DFT results

## Cs8KYZr3As8 (C2)
HSE06 results
calculated least direct gap: 1.41 eV
calculated band gap with spin-orbit coupling: 1.40 eV